We ran ωB97X-D3(BJ) on gaseous Mo(CO)4(OH2)⁺ (doublet, cation of: aquatetracarbonylmolybdenum) and found that its max. bond angle C-Mo-O is 161 deg.